Simulation summary

DFT (LDA) predicts that GaAl5AsP5 [Pmm2] (remark: doubtful: it includes the strain energy of another functional's geometry) has an energy of mixing from GaAl5As6 and GaAl5P6 in the Pmm2 structure of 4.277 meV/atom.
PBE0 predicts that GaAl5As2P4 [Pm] (remark: doubtful: it includes the strain energy of another functional's geometry) has an energy of mixing from GaAl5As6 and GaAl5P6 in the Pmm2 structure of 4.807 meV/atom.